First-principles data

FrIrO3 (P63/mmc) | DFT (r2SCAN) | electrons per atom (filled shells, Ir 5d): 6.4 | band centre from the Fermi level (filled shells, Ir 5d): -4.64 eV | electrons per atom (filled shells, O 2p): 4.8 | band centre from the Fermi level (filled shells, O 2p): -3.90 eV
CuGe5O14Pb3 (C2/c) | r2SCAN shifted to the HSE06 gap | refractive index at long wavelengths: 1.91 | electronic permittivity: 3.65 | refractive index at 589 nm: 1.95 | birefringence at long wavelengths: 0.035 | birefringence at 589 nm: 0.039 | Abbe number: 38
AgHfZn (P4/nmm) | DFT (r2SCAN) | elastic constant (C11): 160 GPa | elastic constant (C12): 71.5 GPa | elastic constant (C13): 103 GPa | elastic constant (C33): 136 GPa | elastic constant (C44): 76.5 GPa | elastic constant (C66): 52.1 GPa
C10H18N2O7Zn (P-1) | r2SCAN+rVV10 | elastic constant (C11): 30.7 GPa | elastic constant (C12): 22.2 GPa | elastic constant (C13): 16.7 GPa | elastic constant (C22): 113 GPa | elastic constant (C23): 16.8 GPa | elastic constant (C33): 28.1 GPa
AlHfMn4 (F-43m) | DFT (r2SCAN) | mean Bader charge (Hf): 1.29 e | mean Bader charge (Mn): -0.44 e | mean Bader charge (Al): 0.48 e
Cs2MoSe4 (Pnma) | r2SCAN+rVV10 | computed least direct gap: 1.39 eV
Na6TlCl8 (Fm-3m) | r2SCAN+rVV10 | mean Bader basin volume (Na): 9.1 Å³ | mean Bader basin volume (Tl): 22.5 Å³ | mean Bader basin volume (Cl): 34.0 Å³
P4SiSnZn2 (I-4) | DFT (r2SCAN) | nearest neighbours (Si–P): 2.26 Å | nearest neighbours (Zn–P): 2.36 Å | nearest neighbours (Sn–P): 2.51 Å
Co2O6PaTl (Cmcm) | r2SCAN+U shifted to the HSE06 gap | refractive index at 589 nm (along a): 2.18 | refractive index at 589 nm (along b): 2.35 | refractive index at 589 nm (along c): 1.97
La3Co2In3 (C2/m) | DFT (r2SCAN) | energy of formation: -0.40 eV per atom
K2Ag3Cl8 (P4/mmm) | r2SCAN+rVV10 | nearest neighbours (Ag–Cl): 2.43 Å | nearest neighbours (K–Cl): 3.37 Å
MnH2Br6 (C2/c) | hybrid DFT (HSE06) | computed band gap: 0.78 eV